Simulation summary

BeFeF4 (I41/amd)
functional: r2SCAN
density: 3.77 g/cm³
energy above competing phases: 49 meV/atom
cohesive energy: 4.88 eV/atom